* LaV2CoIr [Cmcm]: MACE-MPA-0 (machine-learned potential) (remark: doubtful: it relaxed to a cell whose proportions differ from the given one's by over 8%) mean atomic volume 17.8 Å^3/atom
* HfS2Se2Sn [Cm, no. 8]: HSE06+D3(BJ) mean atomic volume 23.2 Å^3/atom